- SiLaO<sub>x</sub>N<sub>y</sub> glass (Si:La = 92:8, O:N = 35:65): r²SCAN+rVV10 (remark: a learned potential made the glass) density ρ 3.274 g cm⁻³, tensile modulus 177 GPa, average cation CN 4.24, mean bond length ⟨d⟩ 1.827 Å, per-atom formation energy -1.72 eV atom⁻¹
- Co<sub>84</sub>Y<sub>16</sub> glass: r2SCAN (remark: a learned potential made the glass) density ρ 7.658 g cm⁻³, mean bond length ⟨d⟩ 2.677 Å, per-atom formation energy 0.0305 eV atom⁻¹
- Sn<sub>0.33</sub>Zn<sub>0.29</sub>Hf<sub>0.19</sub>In<sub>0.19</sub>O<sub>1.615</sub> glass: r²SCAN+rVV10 (remark: a learned potential made the glass) density ρ 7.123 g cm⁻³, tensile modulus 118 GPa, average cation CN 5.49, mean bond length ⟨d⟩ 2.078 Å, per-atom formation energy -2.14 eV atom⁻¹
- B<sub>12</sub>Fe<sub>78</sub>W<sub>10</sub> glass: r2SCAN (remark: a learned potential made the glass) density ρ 9.087 g cm⁻³, mean number of nearest neighbours 12.2, mean bond length ⟨d⟩ 2.542 Å, per-atom formation energy 0.145 eV atom⁻¹
- As<sub>24</sub>Sb<sub>16</sub>Se<sub>60</sub> glass: r²SCAN+rVV10 (remark: a learned potential made the glass) density ρ 4.779 g cm⁻³, tensile modulus 17.0 GPa, mean number of nearest neighbours 2.48, mean bond length ⟨d⟩ 2.519 Å, per-atom formation energy -0.0903 eV atom⁻¹
- SiLaBO<sub>x</sub>N<sub>y</sub> glass (Si:La:B = 71:18:11, O:N = 73:27): r²SCAN+rVV10 (remark: a learned potential made the glass) density ρ 3.342 g cm⁻³, tensile modulus 91.8 GPa, average cation CN 4.33, mean bond length ⟨d⟩ 1.882 Å, per-atom formation energy -2.51 eV atom⁻¹
- Nb<sub>0.54</sub>Hf<sub>0.46</sub>O<sub>2.27</sub> glass: r²SCAN+rVV10 (remark: a learned potential made the glass) density ρ 6.351 g cm⁻³, tensile modulus 104 GPa, average cation CN 6.04, mean bond length ⟨d⟩ 2.042 Å, per-atom formation energy -3.21 eV atom⁻¹
- AlSiO<sub>x</sub>N<sub>y</sub> glass (Al:Si = 56:44, O:N = 90:10): a learned potential density ρ 2.673 g cm⁻³, atomic density 79.60 atoms/nm³, average cation coordination 4.195